DFT results

Crystal; Symmetry; System; Method; Remark; Result
ordered Hf0.75Zr0.25N; P4/mmm, #123; substitutional molybdenum impurity at the zirconium site, 1 out of 4; r2SCAN; -; electronic DOS in a window of about ±0.4 eV centered on the Fermi energy 0.303 states/eV per atom
MoAs2; C2/m; Ta substituting for Mo, 8.33% Ta; PBEsol; -; electronic DOS in a window of about ±0.4 eV centered on the Fermi energy 0.400 states/eV per atom
TiCoSi; P31m; neutral Si vacancy (next to 3 Co and 6 Ti), 27-atom cell; SCAN; -; electronic DOS in a window of about ±0.4 eV centered on the Fermi energy 0.590 states/eV per atom
WAu; Pm-3m, #221; -; LDA; -; electronic DOS in a window of about ±0.4 eV centered on the Fermi energy 1.177 states/eV per atom
LaCuSi; P63/mmc, #194; substitutional lead impurity at the silicon site, 1 out of 8; PBE; -; electronic DOS in a window of about ±0.4 eV centered on the Fermi energy 0.593 states/eV per atom
α-diplatinum silicide; -; neutral platinum vacancy defect, 24-site supercell; PBEsol; -; electronic DOS in a window of about ±0.4 eV centered on the Fermi energy 0.309 states/eV per atom
Hf4ZrSc3Si4Ge4; Cm; -; RPBE; -; electronic DOS in a window of about ±0.4 eV centered on the Fermi energy 0.430 states/eV per atom
Al8C3N4; R-3m; neutral N vacancy (site 2 of 2), 45-atom cell; PBE; -; electronic DOS in a window of about ±0.4 eV centered on the Fermi energy 0.059 states/eV per atom
HfZrAl2N4; P2/m, #10; -; PBE; -; "electronic DOS in a window of about ±0.4 eV centered on the Fermi energy 0.235 states/eV per atom; ΔH_mix relative to ZrAlN2 (P-3m1) and HfAlN2 (P-3m1) -2.079 meV/atom"
BiRuO3; R3c, #161; substitutional cadmium impurity at the bismuth site, 1 out of 6; PBE; -; electronic DOS in a window of about ±0.4 eV centered on the Fermi energy 0.675 states/eV per atom
ScBAs2; Cm, #8; neutral arsenic vacancy defect (site 3 of 6), 36-site supercell; r2SCAN; -; electronic DOS in a window of about ±0.4 eV centered on the Fermi energy 0.307 states/eV per atom
PtNiGe; I-4m2, #119; substitutional zinc impurity at the nickel site, 12.5% Zn doping; revPBE; -; electronic DOS in a window of about ±0.4 eV centered on the Fermi energy 0.388 states/eV per atom
MgZn2As2P4; P-42m; neutral Zn vacancy, 36-atom cell; LDA; -; electronic DOS in a window of about ±0.4 eV centered on the Fermi energy 0.417 states/eV per atom
Pt3Ni3Al2; Pmmm; Fe substituting for Al (next to 8 Ni and 4 Pt), under +2.4% of biaxial strain in the (001) plane, 25% Fe; PBEsol; -; "electronic DOS in a window of about ±0.4 eV centered on the Fermi energy 0.756 states/eV per atom; degree of spin polarisation around E_F -30.00 %; total spin moment m_s of the cell 6.857 μB; highest spin magnetic moment among all atomic sites 3.134 μB"
HfTiN2; C2; Bi substituting for Hf (site 3 of 3), 16.7% Bi; PBEsol; -; electronic DOS in a window of about ±0.4 eV centered on the Fermi energy 0.408 states/eV per atom
Ag2Ga; P-62m; Cd substituting for Ga (site 1 of 2), 1 in 9; LDA; -; electronic DOS in a window of about ±0.4 eV centered on the Fermi energy 0.242 states/eV per atom
TiMoN2; P3m1, #156; neutral nitrogen vacancy defect (site 2 of 4), 32-site supercell; r2SCAN; -; "electronic DOS in a window of about ±0.4 eV centered on the Fermi energy 0.444 states/eV per atom; degree of spin polarisation around E_F -5.24 %; total spin moment m_s of the cell 3.401 μB; highest spin magnetic moment among all atomic sites 0.585 μB"
rocksalt titanium monocarbide; -; neutral titanium vacancy defect, 32-site supercell; r2SCAN; -; electronic DOS in a window of about ±0.4 eV centered on the Fermi energy 0.226 states/eV per atom
RhPt2; P-3m1, #164; substitutional gold impurity at the rhodium site, +1.5% (0001) biaxial strain ({111} of the parent cubic lattice), 1 out of 9 replaced; vdW-DF; doubtful: the average over energy may be far from the value at the Fermi level itself, and can even change the other way; electronic DOS in a window of about ±0.4 eV centered on the Fermi energy 1.660 states/eV per atom
NbSSe; P-6m2, #187; substitutional bismuth impurity at the niobium site (next to 6 S), 1 out of 8; GFN1-xTB (tight binding); doubtful: it relaxed to a cell whose proportions differ from the given one's by over 8%; electronic DOS in a window of about ±0.4 eV centered on the Fermi energy 0.899 states/eV per atom
Ta2WMoSe8; Pmm2, #25; neutral tantalum vacancy defect (site 2 of 2), 24-site supercell; vdW-DF-C09; doubtful: the average over energy may be far from the value at the Fermi level itself, and can even change the other way; electronic DOS in a window of about ±0.4 eV centered on the Fermi energy 0.579 states/eV per atom
geversite (platinum diantimonide); -; substitutional lead impurity at the antimony site, 12.5% Pb doping; PBEsol; -; electronic DOS in a window of about ±0.4 eV centered on the Fermi energy 0.365 states/eV per atom
TaVN2; P3m1, #156; -; PBEsol; -; electronic DOS in a window of about ±0.4 eV centered on the Fermi energy 0.500 states/eV per atom
TaZrTe2S2; P2/m, #10; -; PBEsol; -; electronic DOS in a window of about ±0.4 eV centered on the Fermi energy 0.472 states/eV per atom
HfTa3C4; R-3m; under +3% of biaxial strain in the (111) plane; PBE; -; electronic DOS in a window of about ±0.4 eV centered on the Fermi energy 0.326 states/eV per atom
platinum(IV) sulfide; Pa-3, #205; -; PBE; -; electronic DOS in a window of about ±0.4 eV centered on the Fermi energy 0.639 states/eV per atom
WCr2P3; P-6m2, #187; substitutional niobium impurity at the chromium site, 1 out of 8; rVV10; -; electronic DOS in a window of about ±0.4 eV centered on the Fermi energy 0.544 states/eV per atom
HfTi2N3; P-3m1, #164; neutral titanium-on-hafnium antisite, 24-site supercell; PBE; -; electronic DOS in a window of about ±0.4 eV centered on the Fermi energy 0.385 states/eV per atom
ZrTi3Te4P2; -; neutral phosphorus vacancy defect (next to 4 Ti and 2 Zr) in a sheet, 20-site supercell; PBEsol; -; electronic DOS in a window of about ±0.4 eV centered on the Fermi energy 0.538 states/eV per atom
PtPdSi2; Pmc21, #26; substitutional gold impurity at the platinum site, 1 out of 8; PBEsol; -; electronic DOS in a window of about ±0.4 eV centered on the Fermi energy 0.270 states/eV per atom
cubic rhenium trioxide; Pm-3m, #221; neutral interstitial carbon, 32-site supercell; LDA; doubtful; electronic DOS in a window of about ±0.4 eV centered on the Fermi energy 0.270 states/eV per atom
NbWS2Se2; P3m1; -; vdW-DF-cx; -; electronic DOS in a window of about ±0.4 eV centered on the Fermi energy 0.390 states/eV per atom